## amorphous Al2O3 surface at a coverage of 7.2 OH per nm², surface O atom (bonded to H and 2 Al; donating an H bond to O; 2.5 Å below the adsorbate-free surface's top heavy atom) beside intact adsorbed SiF2, areal coverage of 0.90 per square nanometer
PBEsol ΔSCF on r2SCAN+rVV10 geometries results
remark: its lab check passed, but had no case like this; one small patch, and a learned potential made the glass; the surface is metastable, as it has a lower form; a bond of the surface opens
core-level O 1s binding energy (from the vacuum level of the adsorbate-free surface, calibrated to one measured line): 537.97 eV
core-level O 1s binding-energy shift (relative to the substrate's own line): 1.93 eV

## fluorinated wurtzite ZnO(10-10), with 11.9 F per nm²
PBEsol ΔSCF on r2SCAN+rVV10 geometries results
remark: its lab check passed, but had no case like this; the surface is metastable, as it has a lower form
core-level O 1s binding energy (interior line, about 6 Å deep, from the vacuum level, calibrated to one measured line): 537.19 eV

## bare RuAl(110), O atom (in CO; bonded to C) of reacted tricarbonyl(2,3-dimethylbutadiene)ruthenium (split into C8H10O2Ru (on Al and Ru) and CO (on Ru)), coverage 1.00 per nm²
PBEsol ΔSCF on r2SCAN+rVV10 geometries results
remark: its lab check passed, but had no case like this; other products may be lower
core-level O 1s binding energy (from the Fermi level, calibrated to one measured line): 530.82 eV

## (101)-oriented α-cristobalite SiO2 with a single-silanol surface concentration of 4.9 × 10¹⁴ cm⁻², surface O atom (bonded to H and Si, and to Hf of the adsorbate; level with the adsorbate-free surface's top heavy atom) beside the adsorbed product of the step O-Hf(NEtMe)3* + NH3 → O-Hf(NH2)(NEtMe)2* + HNEtMe (earlier: Hf(NEtMe)4 binds at O-H and loses NEtMe as HNEtMe), areal coverage of 0.61 per square nanometer
HSE06 ΔSCF on r2SCAN+rVV10 geometries results
remark: its lab check passed, but had no case like this; the product may have lower forms
core-level O 1s binding energy (from the vacuum level of the adsorbate-free surface, calibrated to one measured line): 538.97 eV
core-level O 1s binding-energy shift (relative to the substrate's own line): 1.02 eV

## amorphous HfO2 with 6.7 OH per nm², surface O atom (bonded to Hf, and to Hf of the adsorbate; level with the adsorbate-free surface's top heavy atom) beside the adsorbed product of the step O-H* + HfCl4 → O-HfCl3* + HCl, coverage 0.84 per nm²
r2SCAN ΔSCF on r2SCAN+rVV10 geometries results
remark: its lab check passed, but had no case like this; one small patch, and a learned potential made the glass; the product may have lower forms
core-level O 1s binding energy (from the vacuum level of the adsorbate-free surface, calibrated to one measured line): 534.69 eV
core-level O 1s binding-energy shift (relative to the substrate's own line): 0.34 eV
initial-state part of the O 1s shift (relative to the substrate's own line): 0.07 eV
final-state (screening) part of the O 1s shift (relative to the substrate's own line): 0.27 eV

## Cl/Si(100)-(2×1) (1 ML, one Cl per dimer atom), O atom (in CH2O2; bonded to H and C) of reacted HCOOH (inserted into a surface Si-Si bond), areal coverage of 0.85 per square nanometer
r2SCAN ΔSCF on r2SCAN+rVV10 geometries results
remark: other products may be lower
core-level O 1s binding energy (from the vacuum level of the adsorbate-free surface, calibrated to one measured line): 538.52 eV

## gaseous tetramethoxozirconium (Zr(OMe)4), O atom (bonded to C and Zr; one of 4 alike), gas phase, single molecule
HSE06 ΔSCF on r2SCAN+rVV10 geometries results
remark: its lab check passed, but lacked some of these elements
core-level O 1s binding energy (from the vacuum level, calibrated to one measured line): 536.77 eV
core-level O 1s binding-energy shift (relative to O bonded to 2 H in gaseous H2O): -3.13 eV

## clean W(110) surface, O atom (bonded to Mo, and to 2 W of the surface) of intact adsorbed MoO2Cl2, areal coverage of 0.88 per square nanometer
r2SCAN ΔSCF on r2SCAN+rVV10 geometries results
remark: its lab check passed, but had no case like this; partly dissociated, with a bond stretched by over 18%; at best metastable, as a reacted form is lower
core-level O 1s binding energy (from the Fermi level, calibrated to one measured line): 530.22 eV

## amorphous InGaZnO4 surface at a coverage of 6.9 OH per nm², surface O atom (bonded to H and Ga, and to Ga of the adsorbate; donating an H bond to O; level with the adsorbate-free surface's top heavy atom) beside intact adsorbed GaMe3, areal coverage of 0.86 per square nanometer
r2SCAN ΔSCF on r2SCAN+rVV10 geometries results
remark: its lab check passed, but had no case like this; one small patch, and a learned potential made the glass; the surface is metastable, as it has a lower form; at best metastable, as a reacted form is lower
core-level O 1s binding energy (from the vacuum level of the adsorbate-free surface, calibrated to one measured line): 536.80 eV
core-level O 1s binding-energy shift (relative to the substrate's own line): 2.25 eV
initial-state part of the O 1s shift (relative to the substrate's own line): 0.95 eV
final-state (screening) part of the O 1s shift (relative to the substrate's own line): 1.30 eV

## TiN(001)/HfO2(010)/TiN(001) heterostructure with HfO2 in the monoclinic phase, O atom (bonded to 3 Hf at 2.08 to 2.12 Å; 3.1 Å from the defect's centre; 4.3 Å into the monoclinic HfO2(010) from the electrode's outer plane) at N on O's site (4.3 Å into the monoclinic HfO2(010) from the electrode's outer plane) in a stack
r2SCAN ΔSCF results
remark: atoms' shifts narrowly missed their lab check; one small model of the interface; the stack has a lower, rebuilt form; includes a wider rearrangement of the stack; the oxide's binding energies are probably too high
core-level O 1s binding energy (from the Fermi level, calibrated to one measured line): 531.74 eV

## hydroxylated anatase TiO2(001) surface (4.7 terminal OH/nm²), surface O atom (bonded to Ti, and to Si of the adsorbate; accepting an H bond from O; 0.1 Å above the adsorbate-free surface's top heavy atom) beside the adsorbed product of the step O-H* + SiMe3(NMe2) → O-SiMe3* + HNMe2, areal coverage of 0.78 per square nanometer
PBEsol ΔSCF on r2SCAN+rVV10 geometries results
remark: its lab check passed, but had no case like this; the real surface's full reconstruction is left out; the product may have lower forms
core-level O 1s binding energy (from the vacuum level of the adsorbate-free surface, calibrated to one measured line): 536.34 eV
core-level O 1s binding-energy shift (relative to the substrate's own line): 0.65 eV

## bare C54-TiSi2(001), O atom (bonded to C, and to Ti of the surface; one of 2 alike) of intact adsorbed W(CO)6, coverage 0.64 per nm²
RPBE ΔSCF on r2SCAN+rVV10 geometries results
remark: its lab check passed, but had no case like this; the thin slab distorts; the surface is metastable, as it has a lower form; at best metastable, as a reacted form is lower
core-level O 1s binding energy (from the Fermi level, calibrated to one measured line): 530.27 eV